DFT results

Within r2SCAN meta-GGA, Mg2Si2P3Bi (space group C2) is found to have an a-axis length of 11.97 Å, a lattice constant b of 5.852 Å, a lattice parameter c of 6.019 Å, a calculated density of 3.629 g/cc, a ⟨d_NN⟩ of 2.374 Å and an angle between the a and c axes of the conventional cell of 118.0 deg.
Within GFN1-xTB (tight binding), InAl3P3As (space group Pmm2, #25) ((001) biaxial strain, ε = -0.75%) is found to have a ΔE vs. the undeformed cell of 0.673 meV per atom and an average in-plane stress (σ_xx + σ_yy)/2 (tensile > 0) of -0.636 GPa.
V5Mo (space group P-3m1, #164) was studied in r2SCAN+D3(BJ)-ATM, where its density of electronic states g(E) within roughly 0.2 eV on either side of the Fermi level equals 1.370 states/eV per atom.
HfZr3N (space group Pm-3m) was studied in DFT-LDA, where its lowest optical-branch frequency at the BZ center (negative for an imaginary mode) equals 144.1 cm-1.
La2W4SiGe3C2 (space group I4mm, #107) was studied in rev-vdW-DF2, where its calculated bandgap equals 0.00 eV.
LiYRhP (space group F-43m, #216) was studied in r2SCAN50, where its calculated lowest direct bandgap equals 2.372 eV.
TaCoSi (space group Cmcm) was studied in r2SCAN meta-GGA, where its calculated bandgap equals 0.00 eV.
Within WC, Zn3Al (space group P-6m2, #187) (remark: doubtful) is found to have an average Fermi velocity of 9.610 10⁵ m/s.